{"compound": "Au4In7Sn", "space_group": "P-43m, No. 215", "method": "PBE", "a-axis lattice constant [Å]": 6.707}
{"compound": "FePd", "space_group": "R-3m, No. 166", "system": "Ag incorporated on the Pd sublattice (Ag_Pd), 25% Ag doping", "method": "PBEsol", "average DOS within approximately ±0.4 eV of the Fermi level [states/eV per atom]": 0.926, "DOS spin polarization near EF [%]": -67.93, "total magnetization of the cell [μ_B]": 12.51, "maximum local spin moment [μ_B]": 2.971}
{"compound": "AlNbO4", "space_group": "Cmmm", "system": "As substituting for O (next to 1 Al and 2 Nb), 1 in 16", "method": "HSE03", "remark": "doubtful", "calculated largest energy gap near the Fermi level [eV]": 0.965}
{"compound": "Cd2AsCl", "space_group": "R3m, No. 160", "system": "(11-20) face, t_film = 4.4 Å", "method": "r2SCAN", "remark": "doubtful: it includes the strain energy of another functional's geometry", "surface energy σ [J/m²]": 0.17}